{"formula": "CuScS₂", "sg": "Pnma", "xc": "r²SCAN", "mean on site force constant (Cu) [N/m]": 61, "mean on site force constant (Sc) [N/m]": 123, "mean on site force constant (S) [N/m]": 132}